## AgGaO2 in Pna21, (110) surface, ending in Ag over Ag and O and, on the other side, ending in O over Ga and O
r²SCAN results
mean surface energy: 0.93 J/m²
filled surface states above valence top: 0.49 eV
mean tensile surface stress averaged over directions: -0.3 N/m

## Zn₂Sn₂SbAs₃ in C2, #5, (100) slab, terminated by half a plane of SbAs over ZnSn
r²SCAN+rVV10 results
mean surface energy: 0.76 J/m²
mean tensile surface stress averaged over directions: 1.1 N/m

## YRh₃Si₂ in Imma, #74, (101) slab, terminated by Rh over 2 Si and, on the other side, terminated by 2 Si over YRh₂
r²SCAN results
mean surface energy: 1.91 J/m²
mean tensile surface stress averaged over directions: 1.7 N/m

## Nb₂P₅ in Pnma, #62, (101) slab, terminated by half a plane of P over P, 2 P, Nb, half a plane of P and Nb and, on the other side, terminated by half a plane of P over P, Nb, half a plane of P and Nb
r²SCAN results
mean surface energy: 1.17 J/m²
mean tensile surface stress averaged over directions: 2.9 N/m

## Cu₂InGaTe₂Se₂ in C2, #5, (110) slab, terminated by Cu over Se and, on the other side, terminated by Te over In
r²SCAN+rVV10 results
mean surface energy: 0.53 J/m²
mean tensile surface stress averaged over directions: 0.1 N/m

## Zr₆CO in P3̄1c, #163, (101̄0) slab, terminated by Zr₄O₂ over Zr₄C and, on the other side, terminated by Zr₄C over Zr₄C
r²SCAN results
mean surface energy: 1.95 J/m²
mean tensile surface stress averaged over directions: 1.8 N/m

## Er₂Pd₂In in P4/mbm, #127, (110) slab, terminated by Er over 2 In and, on the other side, terminated by Pd over Er₂Pd₂
r²SCAN results
mean surface energy: 1.37 J/m²
mean tensile surface stress averaged over directions: 1.1 N/m

## Cd₃O₂S in Cc, #9, (331̄) slab, terminated by Cd over CdO₂S
r²SCAN results
mean surface energy: 0.70 J/m²
mean tensile surface stress averaged over directions: -0.4 N/m

## Sr₂Fe₂OSe₂F₂ in I4/mmm, #139, (001) slab, terminated by half a plane of Se over Sr and, on the other side, terminated by half a plane of Se over Fe₂O
r²SCAN results
mean surface energy: 0.92 J/m²
filled surface states above valence top: 0.16 eV
mean tensile surface stress averaged over directions: 0.2 N/m

## Ba₇Al₄Ge₉ in Fmm2, #42, (010) slab, terminated by half a plane of Ba over Ge and, on the other side, terminated by half a plane of Ba over Al
r²SCAN results
mean surface energy: 0.81 J/m²
mean tensile surface stress averaged over directions: 0.5 N/m

## HoTl₃ in Pm3̄m, #221, (110) slab, terminated by HoTl over 2 Tl and, on the other side, terminated by 2 Tl over HoTl
r²SCAN results
mean surface energy: 0.68 J/m²
mean tensile surface stress averaged over directions: 1.3 N/m

## CoIn3 in P42/mnm, (111) surface, ending in In over 2 In and, on the other side, ending in 2 In over Co
r²SCAN results
mean surface energy: 0.81 J/m²
mean tensile surface stress averaged over directions: 1.8 N/m

## Sr₃ZnCoO₆ in C2/c, #15, (001) slab, terminated by Sr over O and, on the other side, terminated by O over SrZn
r²SCAN+U results
mean surface energy: 1.19 J/m²
filled surface states above valence top: 0.32 eV
mean tensile surface stress averaged over directions: 0.5 N/m

## ScRe₂ in P6₃/mmc, #194, (101̄1) slab, terminated by Re over ScRe and, on the other side, terminated by ScRe over Sc
r²SCAN results
mean surface energy: 2.84 J/m²
mean tensile surface stress averaged over directions: 2.7 N/m

## Sr₂Pt₂Ge in Fdd2, #43, (111) slab, terminated by half a plane of SrPt over Sr
r²SCAN results
mean surface energy: 0.85 J/m²
mean tensile surface stress averaged over directions: 1.3 N/m

## hexagonal tungsten disilicide in P6₂22, #180, (101̄1) slab, terminated by 2 Si over Si and, on the other side, terminated by Si over WSi
r²SCAN results
mean surface energy: 2.00 J/m²
mean tensile surface stress averaged over directions: 3.3 N/m

## Pt3Sb in I4/mmm, (101) surface, ending in Pt over Pt and Pt and, on the other side, ending in Pt over Sb
r²SCAN results
mean surface energy: 1.31 J/m²
mean tensile surface stress averaged over directions: 2.0 N/m

## Cu₂ZnGeTe₂S₂ in Fmm2, #42, (010) slab, terminated by ZnGeS₂ over Cu₂Te₂ and, on the other side, terminated by Cu₂Te₂ over ZnGeS₂
r²SCAN results
mean surface energy: 0.34 J/m²
mean tensile surface stress averaged over directions: 1.3 N/m

## Zr3InN in Cmcm, (001) surface, ending in ZrIn over Zr and, on the other side, ending in Zr over N
r²SCAN results
mean surface energy: 1.80 J/m²
mean tensile surface stress averaged over directions: 3.1 N/m

## Y₄ZrN₅ in I4/m, #87, (100) slab, terminated by half a plane of YN over ZrN and, on the other side, terminated by half a plane of YN over Y
r²SCAN results
mean surface energy: 1.71 J/m²
mean tensile surface stress averaged over directions: 1.3 N/m

## Cu2HfIn in Fm-3m, (100) surface, ending in 2 Cu over HfIn and, on the other side, ending in HfIn over 2 Cu
r²SCAN results
mean surface energy: 1.79 J/m²
mean tensile surface stress averaged over directions: 2.8 N/m

## EuIrSi₃ in I4mm, #107, (001) slab, terminated by Ir over 2 Si and, on the other side, terminated by Eu over Si
r²SCAN results
mean surface energy: 1.70 J/m²
mean tensile surface stress averaged over directions: 1.1 N/m

## dicobalt boride (Co₂B) in Pnma, #62, (100) slab, terminated by half a plane of Co over Co and, on the other side, terminated by half a plane of Co over Co and 2 B
r²SCAN results
mean surface energy: 2.67 J/m²
mean tensile surface stress averaged over directions: 3.6 N/m

## CaIn₅O₈ in F4̄3m, #216, (111) slab, terminated by half a plane of In over Ca and, on the other side, terminated by half a plane of In over In and 3 O
r²SCAN results
mean surface energy: 0.89 J/m²
mean tensile surface stress averaged over directions: 1.1 N/m